## Na3Cr2H9 [P-3m1]
r2SCAN shifted to the HSE06 gap results
direct optical absorption onset E_onset at 1 μm⁻¹: 5.06 eV
theoretical optical absorption onset relative to E_g: 0.32 eV
direct optical absorption onset E_onset at 10 μm⁻¹: 5.38 eV
coefficient of direct absorption for 589 nm light: 0.00 per μm
ideal solar cell efficiency for a 0.5 μm thick absorber with direct absorption only: 0.0 %